DFT results

| crystal | symmetry | case | functional | volume [Å³ per atom] |
|---|---|---|---|---|
| orthorhombic (H3O)Fe2O(AsF6)4F | Pmc2_1 | - | r²SCAN+U+rVV10 | 11.9 |
| triclinic SiAs2Se7 | P1 | - | r²SCAN+rVV10 | 29.1 |
| tetragonal indium antimonate | P-42_1m | spin-paired calculation | r2SCAN | 12.2 |
| triclinic AgCo2InTe6 | P1 | - | r²SCAN+rVV10 | 26.6 |
| monoclinic Sr2ZnSiS5 | P2_1 | - | r2SCAN | 25.4 |
| monoclinic V2WO7 | P2_1/c | - | r²SCAN+U+rVV10 | 10.8 |
| hexagonal Cr3WN4 | P-6m2 | - | r2SCAN | 9.0 |
| NaLaRe2O6 | Pmc21 | - | HSE06 | 12.1 |
| tetragonal Co2PdIn2 | I4/mmm | - | r2SCAN | 16.6 |
| triclinic HfAlC | P1 | - | r2SCAN | 13.9 |
| orthorhombic BaYGaTe4 | Pnma | - | r2SCAN | 40.4 |
| CoNb2N3 | P-62m | - | r2SCAN | 10.8 |
| monoclinic In2RuMoSe6 | P2_1/c | - | r²SCAN+rVV10 | 23.3 |
| trigonal LiTi3Te6 | P-3m1 | - | r²SCAN+rVV10 | 25.8 |
| Mn2Cu | Fddd | - | r2SCAN | 13.5 |
| triclinic MoSeF7 | P-1 | - | r²SCAN+U+rVV10 | 15.3 |